Calculated properties

Q: What does r2SCAN give for Ti5SnGa2O2 in Amm2?
A: The near-Fermi-level density of states (DOS, window half-width ≈ 0.2 eV) is 0.498 states/eV per atom.

Task: estimate the PBEsol result for TiSiGe in #43 (+3% [100] uniaxial strain, lateral dimensions fixed).
Answer: near-Fermi-level density of states (DOS, window half-width ≈ 0.2 eV) 0.360 states/eV per atom and longitudinal stress in uniaxial tension (+) or compression (−) 7.686 GPa

Task: estimate the HSE06 result for Ta$_2$Co$_2$GeSi in #26.
Answer: theoretical band-gap energy 0.00 eV

Q: What does MS0 give for Pt$_4$Ni$_2$Pd$_3$ in #71?
A: The total magnetic moment per atom is 0.37 μ_B/atom.

Task: estimate the HSE06 result for TiNiAgAl in #216.
Answer: elastic constant C$_{13}$ 130.9 GPa, elastic constant C$_{33}$ 148.3 GPa, elastic constant C$_{44}$ 75.62 GPa and VRH Poisson's ratio 0.385

Q: What does r2SCAN give for TlAu2PO4 in I-42m?
A: The theoretical minimum vertical band gap is 1.059 eV.

Task: estimate the MACE-MPA-0 (machine-learned potential) result for LaCoSi in P4/nmm.
Answer: atomic volume 19.8 A^3/atom

Task: estimate the rev-vdW-DF2 result for HfTiSSe$_2$Te in #6.
Answer: formation energy -1.21 eV atom⁻¹